clean tungsten (110) surface, reaction AlMe2(OiPr) → AlMe(OiPr)* + Me* (AlMe2(OiPr) = isopropoxodimethylaluminium) at a full inhibitor layer of butanethiol (bound by BuSH → C4H9* + S* + ½ H2; 2.7 per nm²), 1.48 nm² cell, gas at 10 Pa by transition-state theory on optB88-vdW//r2SCAN+rVV10 (remark: not checked against measurements; from a constrained structure, not a true saddle; the inhibitors move aside, over an unknown barrier; the product can fall back, so it assumes a further step that takes 1 s; the top may be a constrained point on the way into the layer; with estimated vibrations) -> log10 of the net rate per site in s⁻¹, ignoring competing reactions (150 °C) -4.8, log10 of the net rate per site in s⁻¹, ignoring competing reactions (250 °C) -6.9, log10 of the net rate per site in s⁻¹, ignoring competing reactions (350 °C) -8.3
clean ruthenium (0001) surface, reaction Hthd → thd* + H* (by O-H scission; Hthd = 2,2,6,6-tetramethyl-3,5-heptanedione (enol)), 1.57 nm² cell, gas at 10 Pa by transition-state theory on optB88-vdW//r2SCAN+rVV10 (remark: r2SCAN+rVV10 missed its lab check on sticking probabilities; with estimated vibrations) -> log10 of the net rate per site in s⁻¹, ignoring competing reactions (150 °C) 4.3, log10 of the net rate per site in s⁻¹, ignoring competing reactions (250 °C) 4.2, log10 of the net rate per site in s⁻¹, ignoring competing reactions (350 °C) 4.2, log10 of the net rate per site in s⁻¹, ignoring competing reactions (450 °C) 4.2
amorphous Si3N4 with 4.3 NH2 and 4.3 NH per nm², reaction C5H7O2* + H2O → Hacac + OH* at a full inhibitor layer of acetylacetone (enol) (bound by Hacac + NH2* → C5H7O2* + NH3; 3.4 per nm²), 1.16 nm² cell, gas at 10 Pa by transition-state theory on r2SCAN+rVV10 (remark: this method missed its lab check on layers' densities and losses; a higher saddle may lie on the way; its edge-sharing tetrahedra may be unusually reactive; one patch of a glass that a learned potential made; the loss may only thin the layer; the slab has a lower form) -> log10 of the net rate per site in s⁻¹, ignoring competing reactions (150 °C) -5.8, log10 of the net rate per site in s⁻¹, ignoring competing reactions (250 °C) -4.7, log10 of the net rate per site in s⁻¹, ignoring competing reactions (350 °C) -3.9, log10 of the net rate per site in s⁻¹, ignoring competing reactions (450 °C) -3.3
a-Al2O3 (7.2 OH/nm²), reaction [CH3S]* + Mo(CO)6 → [CH3S]Mo(CO)5* + CO at a full inhibitor layer of methanethiol (bound by MeSH + OH* → CH3S* + H2O; 4.5 per nm²), less one molecule per cell,, 1.11 nm² cell, gas at 10 Pa by transition-state theory on optB88-vdW//r2SCAN+rVV10 (remark: not checked against measurements; an unconfirmed saddle; one patch of a glass that a learned potential made; the slab has a lower form; with estimated vibrations) -> log10 of the net rate per site in s⁻¹, ignoring competing reactions (150 °C) -3.7, log10 of the net rate per site in s⁻¹, ignoring competing reactions (250 °C) -3.1, log10 of the net rate per site in s⁻¹, ignoring competing reactions (350 °C) -2.6
TiN(100) (clean surface), reaction [C4H10O3P]* + Ru(PhEt)(Et-chd) → [C4H10O3P]Ru(PhEt)* + Et-chd (Ru(PhEt)(Et-chd) = (1-ethyl-1,4-cyclohexadiene)(ethylbenzene)ruthenium) at a full inhibitor layer of butylphosphonic acid (bound by BuPO3H2 → PC4H10O3* + ½ H2; 5.6 per nm²), less one molecule per cell,, 1.78 nm² cell, gas at 10 Pa by transition-state theory on r2SCAN+rVV10 (remark: not checked against measurements; from a constrained structure, not a true saddle; its electronic state is in doubt; the final products' energy is unknown; with estimated vibrations) -> log10 of the net rate per site in s⁻¹, ignoring competing reactions (150 °C) -64.1, log10 of the net rate per site in s⁻¹, ignoring competing reactions (250 °C) -52.1, log10 of the net rate per site in s⁻¹, ignoring competing reactions (350 °C) -43.9
a-HfO2 (6.7 OH/nm²), reaction O-H* + Hf(NMe2)4 → O-Hf(NMe2)3* + HNMe2 (Hf(NMe2)4 = tetrakis(dimethylamido)hafnium) at a full inhibitor layer of trichloro(propyl)silane (bound by Si(nPr)Cl3 + H* → SiC3H7Cl2* + HCl; 2.5 per nm²), less one molecule per cell,, 1.19 nm² cell, gas at 10 Pa by transition-state theory on ωB97M-V//r2SCAN+rVV10 (remark: not checked against measurements; a surface atom is drawn up, over an unknown barrier; from a constrained structure, not a true saddle; one patch of a glass that a learned potential made; the top may be a constrained point on the way into the layer; with estimated vibrations) -> log10 of the net rate per site in s⁻¹, ignoring competing reactions (150 °C) -8.0, log10 of the net rate per site in s⁻¹, ignoring competing reactions (250 °C) -7.5, log10 of the net rate per site in s⁻¹, ignoring competing reactions (350 °C) -7.1
clean molybdenum (110) surface, reaction [CH3S]* + Mo(CO)6 → [CH3S]Mo(CO)5* + CO at a full inhibitor layer of methanethiol (bound by MeSH → CH3S* + ½ H2; 7.8 per nm²), less one molecule per cell,, 1.54 nm² cell, gas at 10 Pa by transition-state theory on optB88-vdW//r2SCAN+rVV10 (remark: not checked against measurements; an upper limit; assumes that the by-product leaves freely; from a constrained structure, not a true saddle; the final products' energy is unknown; the top may be a constrained point on the way into the layer; with estimated vibrations) -> log10 of the net rate per site in s⁻¹, ignoring competing reactions (150 °C) -8.8, log10 of the net rate per site in s⁻¹, ignoring competing reactions (250 °C) -7.9, log10 of the net rate per site in s⁻¹, ignoring competing reactions (350 °C) -7.1
a-SiO2 (4.1 OH/nm²), reaction [C3H8Si]H* + RuO4 → [C3H8Si]ORuO2(OH)* at a full inhibitor layer of (dimethylamino)trimethylsilane (bound by SiMe3(NMe2) + H* → SiC3H9* + C2H7N; 2.8 per nm²), 1.45 nm² cell, gas at 10 Pa by transition-state theory on r2SCAN+rVV10 (remark: not checked against measurements; an unconfirmed saddle; one patch of a glass that a learned potential made; the product can fall back, so it assumes a further step that takes 1 s; the slab has a lower form; with estimated vibrations) -> log10 of the net rate per site in s⁻¹, ignoring competing reactions (150 °C) -9.1, log10 of the net rate per site in s⁻¹, ignoring competing reactions (250 °C) -7.3, log10 of the net rate per site in s⁻¹, ignoring competing reactions (350 °C) -6.6
clean platinum (111) surface, reaction [C6H15O3Si]* + Ru(tmm)(CO)3 → [C6H15O3Si]Ru(tmm)(CO)2* + CO (Ru(tmm)(CO)3 = tricarbonyl(trimethylenemethane)ruthenium) at a full inhibitor layer of trimethoxy(propyl)silane (bound by Si(nPr)(OMe)3 → SiC6H15O3* + ½ H2; 1.8 per nm²), 1.67 nm² cell, gas at 10 Pa by transition-state theory on rev-vdW-DF2//r2SCAN+rVV10 (remark: not checked against measurements; an unconfirmed saddle; with estimated vibrations) -> log10 of the net rate per site in s⁻¹, ignoring competing reactions (150 °C) -18.2, log10 of the net rate per site in s⁻¹, ignoring competing reactions (250 °C) -15.1, log10 of the net rate per site in s⁻¹, ignoring competing reactions (350 °C) -13.0
a-TiO2 (4.1 OH/nm²), reaction O-H* + TiCl4 → O-TiCl3* + HCl at a full inhibitor layer of aniline (bound by aniline + OH* → C6H6N* + H2O; 2.7 per nm²), less one molecule per cell,, 1.46 nm² cell, gas at 10 Pa by transition-state theory on r2SCAN+rVV10 (remark: not checked against measurements; one patch of a glass that a learned potential made; with estimated vibrations) -> log10 of the net rate per site in s⁻¹, ignoring competing reactions (150 °C) 1.1, log10 of the net rate per site in s⁻¹, ignoring competing reactions (250 °C) 3.5, log10 of the net rate per site in s⁻¹, ignoring competing reactions (350 °C) 4.1
clean copper (111) surface, reaction [C6H13S]* + HfCp(NMe2)3 → NMe2* + [C6H13S]Hf(C5H5)(NMe2)2 (HfCp(NMe2)3 = (cyclopentadienyl)tris(dimethylamido)hafnium) at a full inhibitor layer of hexanethiol (bound by HexSH → C6H13S* + ½ H2; 6.1 per nm²), less one molecule per cell,, 1.48 nm² cell, gas at 10 Pa by transition-state theory on r2SCAN+rVV10 (remark: not checked against measurements; a lower path may exist; a surface atom is drawn up, over an unknown barrier; an inhibitor lifts off the surface, over an unknown barrier; from a constrained structure, not a true saddle; the final products' energy is unknown; with estimated vibrations) -> log10 of the net rate per site in s⁻¹, ignoring competing reactions (150 °C) -64.2, log10 of the net rate per site in s⁻¹, ignoring competing reactions (250 °C) -52.4, log10 of the net rate per site in s⁻¹, ignoring competing reactions (350 °C) -44.4
a-Ta2O5 (4.7 OH/nm²), reaction O-H* + Hf(NMe2)4 → O-Hf(NMe2)3* + HNMe2 (Hf(NMe2)4 = tetrakis(dimethylamido)hafnium) at a full inhibitor layer of acetic acid (bound by AcOH + OH* → C2H3O2* + H2O; 3.9 per nm²), less one molecule per cell,, 1.27 nm² cell, gas at 10 Pa by transition-state theory on r2SCAN+rVV10 (remark: not checked against measurements; from a constrained structure, not a true saddle; one patch of a glass that a learned potential made; the separated products may be too high; the slab has a lower form; with estimated vibrations) -> log10 of the net rate per site in s⁻¹, ignoring competing reactions (150 °C) 4.1, log10 of the net rate per site in s⁻¹, ignoring competing reactions (250 °C) 4.1, log10 of the net rate per site in s⁻¹, ignoring competing reactions (350 °C) 3.9